DFT results

Calculations on trigonal InSc3Al2N6 in P3m1 (at the lattice parameters of InGa3Al2N6) with BLYP (remark: doubtful) yield an average electron effective mass of 1.19 m₀.